Calculated properties

## Ti2PtNiSi2 in Pmn21, +0.75% biaxial strain in the (010) plane
SevenNet-l3i5 (machine-learned potential) results
strain energy per atom: 1.215 meV per atom
mean in-plane normal stress in the tension-positive convention: 1.823 GPa

## w-boron nitride, +3% biaxial strain in the (0001) plane
PBE0@PBE results
computed band gap: 7.45 eV
lab value: unstrained BN (adamantine): band gap 6.5 eV (300 K)

## wurtzite zinc oxide in P6₃mc, no. 186, +3% biaxial strain in the (11-20) plane
PET-OMAD-S (machine-learned potential) results
strain energy per atom: 12.13 meV per atom
mean in-plane normal stress in the tension-positive convention: 5.694 GPa

## W₂MoN₃ in Amm2, no. 38, -1.5% biaxial strain in the (010) plane
BLYP results
density of states within about 0.2 eV of the Fermi energy: 0.550 states/eV per atom
strain energy per atom: 10.12 meV per atom
mean in-plane normal stress in the tension-positive convention: -10.52 GPa